Task: estimate the r2SCAN result for FeIr₆Cu (P4/mmm, tetragonal) (remark: doubtful).
Answer: lowest optical phonon frequency at Γ (imaginary shown as negative) 82.80 1/cm